Q: What does r2SCAN meta-GGA give for Tm3Al2 [P4_2/mnm, #136]?
A: The ρλ figure of merit along the worst transport axis is 54.5 ×10⁻¹⁶ Ω m².

Task: estimate the r2SCAN meta-GGA result for Y2CoRu3 [R-3m, #166].
Answer: site-projected magnetic moment of Y -0.06 μ_B, site-projected magnetic moment of Co 1.60 μ_B and site-projected magnetic moment of Ru -0.13 μ_B

Task: estimate the r2SCAN+rVV10 result for MoTe4Br [P-1, #2].
Answer: B/G ratio 2.14, longitudinal sound velocity 2.51 km s⁻¹, shear wave velocity 1.35 km s⁻¹, Debye velocity 1.50 km s⁻¹, Debye temperature 143 K and minimal lattice thermal conductivity (k_min) 0.30 W/(m K)

Task: estimate the r2SCAN+rVV10 result for Ag7SbTe6 [R3, #146].
Answer: modulus of elasticity in shear 11.3 GPa, modulus of elasticity in tension 31.1 GPa, negative ratio of transverse to axial strain 0.37, ρ 7.45 g/cm³, bulk modulus under hydrostatic loading 40.7 GPa and elastic anisotropy index Aᵁ 5.0

Q: What does r2SCAN meta-GGA give for Ni2AgZn3 [P4/mmm, #123]?
A: The Ni 3d PDOS at EF (states/eV/Ni atom) is 0.46, the Ag 4d PDOS at EF (states/eV/Ag atom) is 0.044 and the Zn 3d PDOS at EF (states/eV/Zn atom) is 0.007.

Q: What does r2SCAN meta-GGA give for PbCd2F6 [C2/m, #12]?
A: The shortest Cd–F bond length is 2.17 Å and the shortest Pb–F bond length is 2.47 Å.

Q: What does r2SCAN+rVV10 give for C8H16HgMnN12S8 [I-4, #82]?
A: The calculated min. direct gap is 2.65 eV and the calculated electronic band gap Eg with SOC included is 2.66 eV.

Q: What does r2SCAN meta-GGA give for Mg2AgAu4Sn [R-3m, #166]?
A: The avg. Im ε_inter for λ from 800 to 2500 nm is 44.